Task: estimate the DD-PBE0 on HSE06 geometries result for carbon replacing oxygen complexed with yttrium replacing zirconium ($\mathrm{C_{O}}$–$\mathrm{Y_{Zr}}$) in monoclinic ZrO$_{2}$ (P2$_{1}$/c) (charge 0, spin 1/2, on the O site with 3 Zr at a mean 2.09 Å, about C1 symmetry, nucleus: O with 3 Zr at 2.04 to 2.15 Å, 2.74 Å from the atom with the most spin) (remark: the sign means little, as η is near 1).
Answer: ¹⁷O quadrupolar coupling constant C$_{Q}$ 0.52 MHz